We ran hybrid DFT (HSE06) on a F_i-Ca_Hf pair in baddeleyite-type HfO2 (remark: Ca_Hf–F_i(-1) can rearrange into a lower defect; the host may rearrange around Ca_Hf–F_i(-1); Ca_Hf–F_i can rearrange into a lower defect; the host may rearrange around Ca_Hf(0); F_i can rearrange into a lower defect) and found that its binding energy (positive if they attract) (Ca_Hf(0) + F_i(-1) → Ca_Hf–F_i(-1)) is 1.93 eV. When Ti_Zn in zinc-blende ZnSe is calculated with hybrid DFT (HSE06), the emission width at 300 K (hole capture at charge 0) is 0.30 eV. When the (010) surface of Ag2GeTe3 [Cc] (outermost layer Te, subsurface GeTe) is calculated with r2SCAN+rVV10, the outer atoms move out from slab middle (Te) is 0.24 Å. We ran r2SCAN with HSE06 band edges on V_Ge in cubic antiperovskite Ca3GeO (remark: further charges may be stable) and found that its transition level above valence band (+2/+1) is 0.48 eV, its transition level below conduction band (+2/+1) is 0.01 eV, its transition level above valence band (+1/0) is 0.48 eV and its transition level below conduction band (+1/0) is 0.00 eV. When HfNAt [Pmmn] is calculated with r2SCAN+rVV10, the exfoliation energy is 17.6 meV/Å², the exfoliation energy is 45 meV/atom, the layer ionisation energy is 5.34 eV and the layer electron affinity is 3.76 eV. When a disordered solid solution of Al2.5Rh1.5C3 [R-3m] is calculated with DFT (r2SCAN) (remark: The cell didn't keep the structure that is given, since its atoms moved up to 0.9 Å from their sites, so its values are those of a distorted form; Its Rh was calculated without spin, though such an ion may have a moment. In our three tests the state with spin was the lower, so these values may be a wrong state's), the mean lengths of the given structures bonds (Al–C) is 2.04 Å and the mean lengths of the given structures bonds (Rh–C) is 2.15 Å. When the (100) surface of Sr4Ca3Mg [P4/mmm] (ending in Ca (out of Ca3Mg) over 4 Sr) is calculated with DFT (r2SCAN), the work function is 2.74 eV. When a V_In-Al_Zn pair in InGaZnO4 [P2/m] (an ordered alloy) is calculated with hybrid DFT (HSE06) (remark: Al_Zn–v_In(+1) can rearrange into a lower defect; the host may rearrange around Al_Zn–v_In(+1); Al_Zn–v_In(0) can rearrange into a lower defect; Al_Zn–v_In can rearrange into a lower defect), the metastable transition level above valence band (+1/0) is 1.48 eV and the metastable transition level below conduction band (+1/0) is 1.50 eV. When Sn_As in orpiment (As2S3) (site 4e at 0.38 0.18 0.01, in the growth that favours it most) is calculated with r2SCAN+rVV10 with HSE06 band edges, the formation energy with Fermi level at valence band top (charge +1) is 0.61 eV, the formation energy with Fermi level at valence band top (charge 0) is 1.29 eV and the formation energy with Fermi level at valence band top (charge -1) is 2.33 eV. When Li on Ca's site in Ca2PtSnO6 [P21/c] (in the growth that favours it most) is calculated with r2SCAN with HSE06 band edges (remark: further charges may be stable), the formation energy with Fermi level at valence band top (charge 0) is 1.82 eV and the formation energy with Fermi level at valence band top (charge -1) is 2.27 eV. When a H_i-C_Al pair in alpha-Al2O3 [R-3c] is calculated with hybrid DFT (HSE06) (remark: C_Al–H_i(-4) can rearrange into a lower defect; some electrons of C_Al–H_i(-4) may be the host's own; C_Al–H_i(-4) may not be converged; the host may rearrange around C_Al–H_i(-3)), the transition level above valence band (-3/-4) is 7.34 eV and the transition level below conduction band (-3/-4) is 0.77 eV. We ran DFT (r2SCAN) on the (10-11) surface of Zr6ON [R-3] (ending in half a plane of O over Zr) and found that its outer atoms move out from slab middle (O) is -0.23 Å. We ran r2SCAN with HSE06 band edges on Mo_Er in ErMoO4Cl [C2/m] and found that its zero phonon line (electron capture at charge +1) is 1.97 eV, its relaxation energy (electron capture at charge +1) is 0.60 eV, its mean phonon energy (electron capture at charge +1) is 81 meV, its lower bound on the Huang Rhys factor (electron capture at charge +1) is 7.4, its classical barrier to nonradiative capture (electron capture at charge +1) is 0.79 eV and its emission peak if radiative (electron capture at charge +1) is 1.37 eV. We ran DFT (r2SCAN) on the (110) surface of SrLaO2(O2) [Cm] (ending in O over O and La) and found that its work function is 5.71 eV. We ran r2SCAN+rVV10 on WTe2 [C2/m] and found that its layer thickness between outermost nuclei is 4.15 Å, its layer spacing in the crystal is 7.22 Å and its shortest contact between layers is 4.06 Å. When O_As in CuAu-I ordered In0.5Ga0.5As [P-4m2] (in the growth that favours it most) is calculated with r2SCAN+rVV10 with HSE06 band edges, the formation energy with Fermi level in mid gap is 1.99 eV. We ran r2SCAN+U on the (111) surface of La2NiScO6 [P21/c] (outermost layer 4 O, subsurface O) and found that its tensile surface stress averaged over directions is 1.0 N/m. We ran hybrid DFT (HSE06) on the (100) surface of ScInO3 [Pnma] (outermost layer 2 O, subsurface O, from the bulk band edges) and found that its ionization potential is 6.67 eV. When P vacancy in Ca6Bi2AsP [P21/c] is calculated with hybrid DFT (HSE06), the transition level above valence band (+2/+1) is 0.49 eV, the transition level below conduction band (+2/+1) is 0.88 eV, the transition level above valence band (+1/0) is 1.37 eV and the transition level below conduction band (+1/0) is 0.00 eV. When F_O in CaBi2Ta2O9 [Cmc21] (site 4a at 0 0.33 0.43, in the growth that favours it most) is calculated with r2SCAN with HSE06 band edges (remark: further charges may be stable), the formation energy with Fermi level at valence band top (charge +1) is -2.34 eV. When the (0001) surface of Zr5Si3N [P63/mcm] (outermost layer a half layer of Zr2N, subsurface Zr3Si3) is calculated with DFT (r2SCAN), the surface energy is 2.00 J/m². We ran DFT (r2SCAN) on the (10-11) surface of BaCu2Si [R-3m] (outermost layer a half layer of Si, subsurface Cu) and found that its outer atoms move out from slab middle (Si) is -0.34 Å. We ran r2SCAN with HSE06 band edges on Cd_Cu in wurtzite-stannite Cu2CdGeS4 and found that its transition level above valence band (+1/0) is 1.65 eV and its transition level below conduction band (+1/0) is 0.02 eV. We ran DFT (r2SCAN) on the (001) surface of Sc2Sb [P4/nmm] (ending in Sc over Sb) and found that its work function is 2.90 eV. When the (0001) surface of SrNi2Ge [P63/mmc] (outermost layer Sr, subsurface Ni) is calculated with DFT (r2SCAN), the work function is 3.25 eV. We ran r2SCAN+rVV10 with HSE06 band edges on Al_Zn in Cu2ZnGeTe3S [Cm] (in the growth that favours it most) and found that its formation energy with Fermi level in mid gap is 0.82 eV. We ran DFT (r2SCAN) on hole self-trapping in Sr2MgH6 [P-3m1] (remark: no self-trapped carrier was found) and found that its trapping energy is 0.00 eV. When the (101) surface of Pd2US4 [I41/a] (outermost layer S, subsurface 3 Pd, from the bulk band edges) is calculated with DFT (r2SCAN), the ionization potential is 5.48 eV. When the (011) surface of NbFeGe [Amm2] (ending in NbFeGe over Fe and, on the other side, ending in Fe over Ge) is calculated with DFT (r2SCAN), the mean surface energy is 2.16 J/m² and the mean tensile surface stress averaged over directions is 2.7 N/m. When W on Ta's site in Zn2TaN3 [Cmc21] is calculated with DD-RSH-CAM, the transition level above valence band (+1/0) is 3.06 eV, the transition level below conduction band (+1/0) is 0.98 eV, the transition level above valence band (0/-1) is 3.44 eV and the transition level below conduction band (0/-1) is 0.61 eV. When the (010) surface of Ba9Nb10O30 [P-1] (ending in O (out of NbO2) over Ba (out of BaO), 2 O (out of NbO2), BaO, NbO2, BaO, NbO2, BaO, NbO2 and BaO and, on the other side, ending in Nb (out of NbO2) over O (out of BaO), NbO (out of NbO2) and BaO) is calculated with DFT (r2SCAN), the mean surface energy is 1.44 J/m² and the mean tensile surface stress averaged over directions is 0.3 N/m. We ran DFT (r2SCAN) on the (001) surface of NiBi2 [C2/m] (outermost layer Bi, subsurface Bi and Ni) and found that its tensile surface stress averaged over directions is 0.3 N/m.